Simulation summary

## trigonal Cu2AgRu (P3m1)
PET-OMat-S (machine-learned potential) results
heat of formation: 0.27 eV per atom

## tetragonal ordered InAs0.5Sb0.5 (110) surface (I-42d), 6.7 Å thick layer
DFT (LDA) results
electron affinity: 4.68 eV

## orthorhombic Zn2MgTe3 (010) surface (Cmc2_1), 11.4 Å thick layer
hybrid DFT (HSE06) results
electron affinity: 3.12 eV

## SnSi6 (C2/m), neutral H interstitial, 42-atom cell, Si-rich
SCAN+rVV10 results
remark: doubtful: it includes the strain energy of another functional's geometry
defect formation enthalpy ΔHf: 1.54 eV

## hexagonal RbFr2Sb (0001) surface (P6_3/mmc), 6.0 Å thick layer
hybrid DFT (HSE06) results
ionization potential (IP): 2.08 eV

## RuFeP2 (Pmc21), Mn substituting for Fe, 1 in 8
DFT-PBEsol results
a: 3.025 angstrom
unit cell dimension b: 5.980 angstrom
c-axis lattice parameter: 5.316 angstrom
average of the 6 shortest interatomic distances from the doping site: 2.275 angstrom
relative change in mean atomic volume: -0.006 %

## rhombohedral TaK3SeTe3 (R3m), Nb_Ta defect, 1 in every 4 substituted
M11 results
theoretical widest DOS gap near the Fermi level EF: 6.378 eV
theoretical electronic gap between occupied and empty levels: 6.378 eV

## Pt2Co3Cu3 (C222)
PBEsol+SOC results
theoretical band gap: 0.00 eV

## triclinic VZnO3 (001) surface (P-1), 15.0 Å thick layer
hybrid DFT (HSE06) results
electron affinity: 3.68 eV

## monoclinic CuPdP2O7 (C2), V_O⁰ defect (site 4 of 4), cell size N_atoms = 33
DFT (r2SCAN) results
remark: not the ground state
mean density of states in a window of roughly ±0.4 eV centred on EF: 0.092 states/eV per atom
spin polarization ratio near the Fermi energy: -16.86 %
net magnetic moment of the simulation cell (spin only): 2.999 μ_B
maximum site-projected spin moment: 0.712 μ_B

## Ca2Al2O5 (Ima2), W substituting for Al (4-fold site), 1 in 8
DFT-PBEsol results
remark: doubtful: two programs disagree under PBEsol
maximum site-projected spin moment: 0.357 μ_B

## cubic Ga4InCuO8 (F-43m), Cu_Ga⁰ defect, cell size N_atoms = 28
hybrid DFT (HSE06) results
mean density of states in a window of roughly ±0.4 eV centred on EF: 0.109 states/eV per atom
spin polarization ratio near the Fermi energy: -71.39 %
net magnetic moment of the simulation cell (spin only): 2 μ_B
maximum site-projected spin moment: 0.743 μ_B

## SrMg9Ag2 (P6/mmm), Pb substituting for Ag, 1 in 12
DFT-PBEsol results
mean density of states in a window of roughly ±0.4 eV centred on EF: 0.394 states/eV per atom

## rhombohedral SrGeF6 (strontium hexafluorogermanate) (R-3m), (11-20) surface plane, 3.6 Å thick layer
BEEF-vdW results
electron affinity: 3.44 eV

## Ga4TeSeS2, sheet
DFT (r2SCAN) results
remark: doubtful
electron affinity: 3.89 eV

## monoclinic ordered Hf1.5Zr0.5Ni3 (Cm)
hybrid DFT (HSE06) results
V/N: 15.0 Å3/atom

## cubic UCs2I6 (Fm-3m)
PET-OMat-S (machine-learned potential) results
incompressibility: 7 GPa

## tetragonal Zn2HgMg2Se5 (I-4m2)
PET-MAD-S 1.6 (machine-learned potential) results
softest optical mode frequency at q = 0 (negative if unstable): 27.86 cm^-1

## monoclinic AuAsTe (010) surface (Cm), 10.0 Å thick layer
hybrid DFT (HSE06) results
remark: doubtful: it includes the strain energy of another functional's geometry
surface formation energy: 0.70 J m-2

## trigonal Ta2ScBa3O9 (P-3m1), Ba_Ta⁰ defect, cell size N_atoms = 30
r²SCAN+rVV10 results
mean density of states in a window of roughly ±0.4 eV centred on EF: 0.206 states/eV per atom

## In3BiSe (P21/m), (100) surface, 19.5 Å film
PBEsol+D3(BJ) results
E_vac − EF: 4.40 eV

## monoclinic Ni3PdZr3As4 (Pm)
HISS results
mean density of states in a window of roughly ±0.4 eV centred on EF: 0.162 states/eV per atom

## tetragonal WTaN (100) surface (P4/nmm), 4.6 Å thick layer
DFT (r2SCAN) results
mean nearest-neighbour distance: 2.045 angstrom
film thickness (nucleus to nucleus): 3.085 angstrom
minimum interatomic distance: 1.981 angstrom

## monoclinic La6PSb5 (C2/m)
PET-OMat-S (machine-learned potential) results
isotropic shear modulus μ (Hill approximation): 28.49 GPa
Hill-averaged Young's modulus: 72.51 GPa
Poisson's ratio from the Hill-averaged bulk and shear moduli: 0.272
longitudinal acoustic velocity (polycrystalline average): 3.885 km s⁻¹
vt (polycrystal): 2.173 km s⁻¹
Debye temperature ΘD from the average sound velocity: 222.8 K